Computed values

La3Ti3Al2C2 [Fmmm] was studied in OFR2 (remark: doubtful: the cell and its end members may not have kept one structure), where its alloy formation enthalpy from the Pm-3m parent compounds Ti3AlC and La3AlC equals 253.2 meV atom⁻¹.